Computed values

(101)-oriented alpha-cristobalite SiO$_{2}$ with 4.9 Q3 Si-OH surface sites per nm², band of the Si-O stretch of OH bonded to Si (mixed with the bend of OH bonded to Si; antisymmetric Si-O stretch of OH bonded to Si; 5 modes per cell) at the reacting site before the step Si-O-H* + HfCl4 → Si-O-HfCl3* + HCl (earlier: SiCl4 binds at O-H and loses Cl as HCl, then H2O replaces the grafted group's Cl with OH, releasing HCl (three times)), lateral cell size 1.6 nm² by DFT (PBEsol) (remark: not checked against measurements) -> infrared intensity (per cell, field normal to the surface) 190 km/mol